Computed values

rev-vdW-DF2 predicts that Ru(C2H4) on Ru(0001) has a shortest Ru_ads–Ru_surf distance of 2.37 Å, a shortest C–Ru bond length between adsorbate and surface of 2.17 Å, an adsorbate Ru–C bond length of 2.08 Å, a longest C-H bond length in the adsorbate of 1.14 Å and a C–C bond length in the adsorbate of 1.51 Å.